DFT results

NaSeO4 (P-1) by DFT-PBEsol → bulk elastic modulus 29 GPa
Ti-Rh-Co-Zn compound TiRhCoZn (F4̄3m, #216) by DFT-HSE06 → bulk elastic modulus 205 GPa
lithium silver lead nitride LiAgPbN₂ (P4̄m2, #115) by DFT (LDA) → bulk elastic modulus 95 GPa
Mo4Pt5Pd (P4/mmm) by PET-MAD-S 1.6 (machine-learned potential) → bulk elastic modulus 240 GPa
barium bismuth oxide Ba₆Bi₃O₂ (I4/mmm, #139) by DFT-PBEsol → bulk elastic modulus 33 GPa
Ta-Mo-Ir-Co compound TaMoIr₂Co₄ (Cmmm, #65) by PET-OMat-S (machine-learned potential) → bulk elastic modulus 255 GPa
CsYO2 (P63/mmc), at 10 GPa by DFT-PBEsol → bulk elastic modulus 132 GPa
CrTiNbN3 (P3m1) by SevenNet-0 (machine-learned potential) → bulk elastic modulus 165 GPa
NiPt4Ag3 (P3m1) by MACE-MPA-0 (machine-learned potential) → bulk elastic modulus 152 GPa
Fe-Co-Pt-Ni compound Fe₃Co₃Pt₂Ni₂ (P4mm, #99) by EAM (force field) (remark: doubtful: it relaxed to a cell whose proportions differ from the given one's by over 8%) → bulk elastic modulus 199 GPa
NbMoPtAl5 (Pmm2) by DFT-PBEsol → bulk elastic modulus 157 GPa
Ga3Al4N3As4 (Imm2) by MACE-MPA-0 (machine-learned potential) (remark: doubtful: it relaxed to a cell whose proportions differ from the given one's by over 8%) → bulk elastic modulus 82 GPa
Ta-Pt-Sn compound TaPt₆Sn (P4/mmm, #123) by DFT-PBEsol → bulk elastic modulus 246 GPa
Cs₂FeSe₂O₆ (R3̄m, #166) by MACE-MPA-0 (machine-learned potential) → bulk elastic modulus 31 GPa
Lu₉Al₃SO₂ (P3̄m1, #164) by DFT-HSE06 → bulk elastic modulus 84 GPa
RhInCu2 (Pmm2) by DFT-r2SCAN → bulk elastic modulus 145 GPa
CBr₂OS (P2₁/c, #14) by HSE06+D3(BJ) → bulk elastic modulus 8 GPa
XeF₄ (I4/m, #87), under an applied pressure of 4 GPa by rVV10 → bulk elastic modulus 46 GPa
InSbO2 (R-3m) by DFT-PBEsol → bulk elastic modulus 124 GPa
CsKCa2P2 (P4mm) by LDA+SOC → bulk elastic modulus 28 GPa
FeNi6Ge (P4/mmm) by MACE-MPA-0 (machine-learned potential) → bulk elastic modulus 196 GPa
CoPt2Pd2 (I4/mmm) by DFT-PBEsol → bulk elastic modulus 238 GPa
NiFeCo6 (Cmmm) by DFT-PBEsol → bulk elastic modulus 232 GPa
lutetium nickel selenide LuNi₆Se₈ (Fm3̄m, #225) by PET-OMat-S (machine-learned potential) → bulk elastic modulus 70 GPa